Computed values

Ag6ZrF12 (space group R-3, rhombohedral), (11-20)-oriented surface, outermost layer AgF, subsurface F by r2SCAN → outward displacement of the outermost F atoms relative to the slab centre -0.72 Å, outward displacement of the outermost Ag atoms relative to the slab centre -1.06 Å